First-principles data

* Li6YLuP4 in C2/m: HSE06 hybrid DFT calculated energy band gap 0.8 eV
* InB4P5 in R3m: r2SCAN meta-GGA calculated energy band gap 0.0 eV
* VNi in Cmmm, on the lattice of VRh: DFT (PBEsol) calculated energy band gap 0.0 eV
* Pb4Ge2S3Se3 in C2/m: DFT (PBEsol) calculated energy band gap 0.0 eV
* Ge6SiC in P3m1, -0.75% biaxial strain in the (0001) plane: HISS calculated energy band gap 0.0 eV
* Sr2CuO4 in I4/mmm, at 4 GPa: r²SCAN+D3(BJ) calculated energy band gap 0.0 eV
* γ-silicon nitride in Fd-3m, +4.5% uniaxial strain along [111]: HSE06 hybrid DFT calculated energy band gap 4.3 eV; vs experiment: unstrained Si3N4 (c (cubic), Fd-3m): band gap = 4.8 eV
* MgPb2SnTe4 in C2/m: HISS+SOC calculated energy band gap 0.4 eV